Formula	Space group	Functional	Result
triclinic Cs₄Cu₃AuTe₁₄Se₂	P1, no. 1	DD-r²SCANH with spin-orbit coupling	calculated bandgap 0.8 eV
tetragonal aluminum molybdenum oxide (Al₂MoO₆)	P4₂/mnm, no. 136	r²SCAN+rVV10	magnetization M 0.0 μ_B/atom
tetragonal palladium telluride (Pd₉Te)	P4/nmm, no. 129	r2SCAN meta-GGA	heat of formation -0.1 eV/atom
monoclinic platinum tin oxide (PtSn₃O₅)	Pm, no. 6	r²SCAN+rVV10	density ρ 9.01 g/cm^3; energy above the convex hull of competing phases 55 meV per atom; cohesive energy 5.07 eV/atom; Fermi-level density of states 0.07 per eV per atom
orthorhombic NbO₂F	Cmcm, no. 63	r2SCAN meta-GGA	heat of formation -3.0 eV/atom
triclinic Zr₃Sb₂O₁₀	P-1, no. 2	r2SCAN meta-GGA	bulk modulus 107 GPa
tetragonal intermetallic SrW₂Ni	I4/mmm, no. 139	r2SCAN meta-GGA	maximum on-site magnetic moment 0.32 μB; net magnetization 0.00 T; absolute DOS spin polarization at EF 0.00 %; magnetic energy difference ΔE = E_other − EFM (lowest-energy other order) -5 meV per magnetic atom
hexagonal gallium oxide (Ga₃O₄)	P6₃mc, no. 186	r2SCAN meta-GGA	density ρ 5.59 g/cm^3; energy above the convex hull of competing phases 60 meV per atom; cohesive energy 4.78 eV/atom